Simulation summary

According to rev-vdW-DF2//r²SCAN+rVV10, the reaction Al* + 3 F* + 2 CH3CN(g) → Al vacancy + AlF3(CH3CN)2(g) at a top Al atom (originally bonded to 6 F) on α-AlF3(01-12) at the hexacoordinated surface site (lateral cell area of 1.92 nm²) (remark: not checked against measurements) has an overall reaction energy per atom removed of 3.09 eV.
According to HSE06-D3(BJ)//r²SCAN+rVV10, the reaction Y* + 3 F* + 2 SiI4(g) → Y vacancy + YFI2(g) + 2 SiFI3(g) at a top Y atom (originally bonded to 8 F) on YF3(010) (1.66 nm² cell) (remark: r2SCAN+rVV10 missed its lab check on which materials etch) has an overall reaction energy per atom removed of 5.15 eV.
According to RPBE//r²SCAN+rVV10, the reaction Sr* + 2 F* + 2 CF3COOH(g) → Sr vacancy + Sr(CF3COO)2(g) + 2 HF(g) at a top Sr atom (originally bonded to 7 F) on (111)-oriented SrF2 surface (lateral cell area of 1.29 nm²) (remark: r2SCAN+rVV10 missed its lab check on which materials etch) has an overall reaction energy per atom removed of 4.24 eV.
At the rev-vdW-DF2//r²SCAN+rVV10 level, the etch reaction Ni(s) + 2 CO(g) → Ni(CO)2(g) of bulk-phase Ni (Fm-3m) (remark: not checked against measurements) shows an overall reaction energy per atom removed of 0.05 eV.
According to HSE06-D3(BJ)//r²SCAN+rVV10, the reaction Pd* + 2 Cl* + CF3COOH(g) → Pd vacancy + PdCl(CF3COO)(g) + HCl(g) at a top Pd atom (originally bonded to 4 Cl) on α-PdCl2(110) slab (lateral cell area of 1.55 nm²) (remark: r2SCAN+rVV10 missed its lab check on which materials etch) has an overall reaction energy per atom removed of 5.81 eV.
At the RPBE//r²SCAN+rVV10 level, the reaction La* + 3 Cl* + CH3SH(g) → La vacancy + LaCl2(SCH3)(g) + HCl(g) at a top La atom (originally bonded to 8 Cl) on (10-10)-oriented LaCl3 surface (lateral cell area of 1.96 nm²) (remark: r2SCAN+rVV10 missed its lab check on which materials etch) shows an overall reaction energy per atom removed of 3.11 eV.
At the RPBE//r²SCAN+rVV10 level, the etch reaction NiF2(s) + 2 CH3OH(g) → Ni(OCH3)2(g) + 2 HF(g) of bulk NiF2 (P42/mnm) (remark: only r2SCAN+rVV10 has a lab check's verdict) shows an overall reaction energy per atom removed of 1.71 eV.
At the rev-vdW-DF2//r²SCAN+rVV10 level, the reaction Mn* + 2 Cl* + 2 CF3COOH(g) → Mn vacancy + Mn(CF3COO)2(g) + 2 HCl(g) at a top Mn atom (originally bonded to 5 Cl) on (10-14)-oriented MnCl2 surface (lateral cell area of 1.58 nm²) (remark: r2SCAN+rVV10 missed its lab check on which materials etch) shows an overall reaction energy per atom removed of 2.70 eV.
According to r²SCAN+rVV10, the etch reaction BaF2(s) + PMe3(g) → BaF2(PMe3)(g) of bulk BaF2 (Fm-3m) has an overall reaction energy per atom removed of 3.40 eV.
At the HSE06-D3(BJ)//r²SCAN+rVV10 level, the etch reaction SnF4(s) + en(g) → SnF4(en)(g) (en = ethylenediamine) of periodic bulk crystal of SnF4 (I4/mmm) (remark: only r2SCAN+rVV10 has a lab check's verdict) shows an overall reaction energy per atom removed of -0.52 eV.
According to rev-vdW-DF2//r²SCAN+rVV10, the etch reaction ZnF2(s) + NMe3(g) → ZnF2(NMe3)(g) of periodic bulk crystal of ZnF2 (P42/mnm) (remark: only r2SCAN+rVV10 has a lab check's verdict) has an overall reaction energy per atom removed of 1.21 eV.
According to rev-vdW-DF2//r²SCAN+rVV10, the reaction Ga* + 3 F* + 2 HBr(g) → Ga vacancy + GaFBr2(g) + 2 HF(g) at a top Ga atom (originally bonded to 5 F) on GaF3(01-12) slab at its fivefold-coordinated site (lateral cell area of 2.01 nm²) (remark: r2SCAN+rVV10 missed its lab check on which materials etch) has an overall reaction energy per atom removed of 2.67 eV.